First-principles data

RPBE ΔSCF on r2SCAN+rVV10 geometries gives a surface Co atom (bonded to 9 Co, and to O of the adsorbate; level with the adsorbate-free surface's top heavy atom; one of 3 alike) beside reacted SOCl2 (split into S (on Co), O (on Co) and 2 × Cl (on Co)) on bare Co(0001) (coverage 1.19 per nm²) (remark: other products may be lower; about the mean of a spin-split line) a ΔBE(Co 2p3/2) vs. the substrate peak of 0.02 eV.